First-principles data

a-In-Ga-O (cation ratio In:Ga = 1:5), O atom (bonded to 3 Ga; 3.06 Å from the defect) at an O vacancy holding one H (charge +1; as H on metal; the missing O was bonded to 3 Ga; nearest metals Ga at 1.9 Å, Ga at 2.1 Å, Ga at 2.4 Å, Ga at 3.4 Å and Ga at 3.6 Å) by HSE06 on r2SCAN geometries (remark: such values missed their lab check; a learned potential made the glass; includes a lasting rearrangement of the glass) => quadrupole coupling C_Q of ¹⁷O 6.59 MHz